A (111)-oriented surface of MnAuSn intermetallic in F$\bar{4}$3m was studied in DFT-r2SCAN, where its adsorption energy of whole NH3 in r2SCAN equals -0.98 eV.
an ordered Hf$_{0.8}$Zr$_{0.2}$N(001) slab in I4/m was studied in DFT-r2SCAN, where its adsorption energy of whole NH3 in r2SCAN equals -1.02 eV.
Within DFT-r2SCAN, a Ti$_{3}$VC$_{2}$Sb$_{2}$(0001) slab in P3m1 is found to have an adsorption energy of whole NH3 in r2SCAN of -1.53 eV.
A (001)-oriented surface of barium oxide Ba$_{3}$O in Cmme was studied in DFT-r2SCAN, where its adsorption energy of whole NH3 in r2SCAN equals -0.63 eV.
Within DFT-r2SCAN, the (101) surface of ErMnGe in Pnma is found to have an adsorption energy of whole NH3 in r2SCAN of -1.14 eV.
a chalcopyrite MgSiAs$_{2}$(110) slab in I$\bar{4}$2d was studied in DFT-r2SCAN, where its adsorption energy of whole NH3 in r2SCAN equals -1.34 eV.
A (10$\bar{1}$0)-oriented surface of zirconium zinc antimonide Zr$_{5}$ZnSb$_{3}$ in P6$_{3}$/mcm was studied in DFT-r2SCAN, where its adsorption energy of whole NH3 in r2SCAN equals -1.03 eV.
Within DFT-r2SCAN, a Hf$_{4}$BN$_{2}$(31$\bar{1}$) slab in C2/m is found to have an adsorption energy of whole NH3 in r2SCAN of -1.00 eV.
The (010) surface of Zr6ZnIn5 in Cmmm was studied in DFT-r2SCAN, where its adsorption energy of whole NH3 in r2SCAN equals -1.21 eV.
Within DFT-r2SCAN, a (001)-oriented surface of YScZn intermetallic in P4/nmm is found to have an adsorption energy of whole NH3 in r2SCAN of -0.81 eV.
an ordered Mo$_{3}$Ge$_{0.25}$Si$_{0.75}$(001) slab in Pmmm was studied in DFT-r2SCAN, where its adsorption energy of whole NH3 in r2SCAN equals -1.01 eV.
Within DFT-r2SCAN, the (10-10) surface of Zr9Mo4B in P63/mmc is found to have an adsorption energy of whole NH3 in r2SCAN of -1.10 eV.
The (011) surface of Dy3Cu4Sn4 in Immm was studied in DFT-r2SCAN, where its adsorption energy of whole NH3 in r2SCAN equals -1.20 eV.
Within DFT-r2SCAN, a (111)-oriented surface of copper germanide Cu$_{15}$Ge$_{4}$ in I$\bar{4}$3d is found to have an adsorption energy of whole NH3 in r2SCAN of -1.03 eV.
A (100)-oriented surface of Ti$_{3}$NbIn$_{2}$ intermetallic in Cmmm was studied in DFT-r2SCAN, where its adsorption energy of whole NH3 in r2SCAN equals -1.16 eV.
A (10$\bar{1}$1)-oriented surface of LaAu$_{2}$ intermetallic in P6/mmm was studied in DFT-r2SCAN, where its adsorption energy of whole NH3 in r2SCAN equals -0.88 eV.
Within DFT-r2SCAN, a (100)-oriented surface of europium indium oxide Eu$_{3}$InO in Pm$\bar{3}$m is found to have an adsorption energy of whole NH3 in r2SCAN of -0.56 eV.
A (001)-oriented surface of strontium cobalt silicide SrCoSi in P4/nmm was studied in DFT-r2SCAN, where its adsorption energy of whole NH3 in r2SCAN equals -0.58 eV.
A (001)-oriented surface of La$_{4}$CoBi$_{2}$ intermetallic in I4/mmm was studied in DFT-r2SCAN, where its adsorption energy of whole NH3 in r2SCAN equals -0.64 eV.
Within DFT-r2SCAN, a (10$\bar{1}$4)-oriented surface of barium indium nitride Ba$_{6}$In$_{5}$N in R$\bar{3}$c is found to have an adsorption energy of whole NH3 in r2SCAN of -0.69 eV.
Within DFT-r2SCAN, a (010)-oriented surface of cobalt nickel silicide CoNi$_{3}$Si$_{4}$ in Pm is found to have an adsorption energy of whole NH3 in r2SCAN of -0.93 eV.
Within DFT-r2SCAN, an alpha-BaAl$_{2}$Ge$_{2}$(001) slab is found to have an adsorption energy of whole NH3 in r2SCAN of -0.68 eV.
Within DFT-r2SCAN, a (010)-oriented surface of lanthanum bismuth selenide La$_{5}$Bi$_{4}$Se in Immm is found to have an adsorption energy of whole NH3 in r2SCAN of -0.92 eV.
A (20$\bar{1}$)-oriented surface of Zr$_{2}$NiGa$_{3}$ intermetallic in Cm was studied in DFT-r2SCAN, where its adsorption energy of whole NH3 in r2SCAN equals -1.24 eV.
A (001)-oriented surface of scandium indium oxide Sc$_{4}$In$_{2}$O in I4/mmm was studied in DFT-r2SCAN, where its adsorption energy of whole NH3 in r2SCAN equals -1.19 eV.
A (210)-oriented surface of CaSmGa intermetallic in Pnma was studied in DFT-r2SCAN, where its adsorption energy of whole NH3 in r2SCAN equals -0.88 eV.
Within DFT-r2SCAN, a (011)-oriented surface of BaIn$_{2}$ intermetallic in Imma is found to have an adsorption energy of whole NH3 in r2SCAN of -0.62 eV.
a B2 ScCu(110) slab in Pm$\bar{3}$m was studied in DFT-r2SCAN, where its adsorption energy of whole NH3 in r2SCAN equals -1.01 eV.
an ordered In$_{0.2}$Al$_{0.8}$Sb(100) slab in Imm2 was studied in DFT-r2SCAN, where its adsorption energy of whole NH3 in r2SCAN equals -1.50 eV.
Within DFT-r2SCAN, a Sc$_{4}$GeS$_{2}$(130) slab in Cmcm is found to have an adsorption energy of whole NH3 in r2SCAN of -1.09 eV.
Within DFT-r2SCAN, a (123)-oriented surface of Ba$_{3}$Hg$_{8}$Sn$_{3}$ intermetallic in Immm is found to have an adsorption energy of whole NH3 in r2SCAN of -0.73 eV.
A (010)-oriented surface of Sr$_{3}$Hg$_{2}$Tl intermetallic in Cmmm was studied in DFT-r2SCAN, where its adsorption energy of whole NH3 in r2SCAN equals -0.70 eV.